the cubic NH4At (110) surface in P-43m (15.4 Å film) was studied in DFT-r2SCAN, where its surface energy equals 0.15 J/m2.
The (100) surface of MgNd2Ni2 in P4/mbm (3.7 Å film) was studied in DFT-PBEsol, where its surface energy equals 1.10 J/m2.
Within r2SCAN+D3(BJ)+SOC, the (110) surface of MgHfPtZn in F-43m (6.8 Å film) (remark: doubtful: it includes the strain energy of another functional's geometry) is found to have a surface energy of 1.84 J/m2.
The (110) surface of Ti3Te4 in C2/m (3.6 Å film) was studied in DFT-r2SCAN, where its surface energy equals 0.63 J/m2.
Within DFT-r2SCAN, the (010) surface of Cu2O3 in Fdd2 (14.9 Å film) is found to have a surface energy of 1.38 J/m2.
Within r2SCAN+rVV10, the tetragonal TlS (100) surface in I4/mcm (7.7 Å film) (remark: doubtful: it includes the strain energy of another functional's geometry) is found to have a surface energy of 0.32 J/m2.
Within DFT-r2SCAN, the (010) surface of Nb3MoRu2 in Cmmm (13.4 Å film) is found to have a surface energy of 2.30 J/m2.
the tetragonal Rh2CaGeP (100) surface in I4mm (8.0 Å film) was studied in DFT-r2SCAN, where its surface energy equals 1.41 J/m2.
Within DFT-PBEsol, the (11-20) surface of Hf4InC2As in P-6m2 (6.7 Å film) is found to have a surface energy of 2.30 J/m2.
the L21 InCu2Gd (110) surface (7.0 Å film) was studied in DFT-HSE06 (remark: doubtful: it includes the strain energy of another functional's geometry), where its surface energy equals 1.22 J/m2.
Within DFT-r2SCAN, the tetragonal AuPt (101) surface in P4/nmm (10.6 Å film) is found to have a surface energy of 1.33 J/m2.
the tetragonal Pt4Sr2Si3 (100) surface in I-4m2 (6.2 Å film) was studied in DFT-r2SCAN, where its surface energy equals 1.16 J/m2.
Within EAM (force field), the tetragonal Cu4Ag3 (100) surface in I4/mmm (5.7 Å film) is found to have a surface energy of 1.20 J/m2.
Within DFT-r2SCAN, the (001) surface of Zr2Ti2N3 in C2/m (10.2 Å film) is found to have a surface energy of 2.11 J/m2.
Within DFT-PBEsol, the tetragonal CsHS (101) surface in I4/m (18.0 Å film) is found to have a surface energy of 0.17 J/m2.
The (100) surface of Sc5CO5 in C2/m (14.2 Å film) was studied in DFT-r2SCAN, where its surface energy equals 2.59 J/m2.
Within SevenNet-0 (machine-learned potential), the (11-20) surface of SrBeAsH in P3m1 (4.0 Å film) is found to have a surface energy of 0.62 J/m2.
Within DFT-r2SCAN, the hexagonal ZrBe2 (10-11) surface in P6/mmm (9.2 Å film) (remark: doubtful: the cells may differ in a second way, such as a distortion that only some of them made, so their differences needn't come from the stated change) is found to have a surface energy of 1.85 J/m2.
The (11-20) surface of Sr2LaTe3 in P-3m1 (9.2 Å film) was studied in DFT-PBEsol, where its surface energy equals 0.69 J/m2.
Within r2SCAN+SOC, the tetragonal Ti2HfSi2 (101) surface in P4/mbm (7.5 Å film) (remark: doubtful: it includes the strain energy of another functional's geometry) is found to have a surface energy of 2.45 J/m2.
The (100) surface of YPt2GaGe in P4/nmm (8.3 Å film) was studied in SevenNet-l3i5 (machine-learned potential), where its surface energy equals 0.95 J/m2.
The (010) surface of NbV2C in Cmcm (8.8 Å film) was studied in DFT-r2SCAN, where its surface energy equals 3.04 J/m2.
the tetragonal ZnNiRhTa (100) surface in I-4m2 (5.8 Å film) was studied in DFT-HSE06 (remark: doubtful: it includes the strain energy of another functional's geometry), where its surface energy equals 2.43 J/m2.
the monoclinic Cu2Ag3Co (110) surface in C2/m (10.3 Å film) was studied in DFT-HSE06 (remark: doubtful: it includes the strain energy of another functional's geometry), where its surface energy equals 1.12 J/m2.